DFT results

Formula  Functional  Binding energy of H2 [kJ mol⁻¹]  Largest included sphere diameter [Å]
crystalline YY[Co(CN)6]2  Ours   (PBE-D3)  12.2  4.38